PBEsol gives hexagonal NbN in P63mc a density of electronic states g(E) within roughly 0.2 eV on either side of the Fermi level of 0.291 states/eV per atom, a Fermi velocity averaged over the Fermi surface of 3.309 10⁵ m/s and a ΔE relative to the B1 phase of 288.5 meV per atom.
LDA gives MoReSe4 in P-6m2 a density of electronic states g(E) within roughly 0.2 eV on either side of the Fermi level of 0.528 states/eV per atom.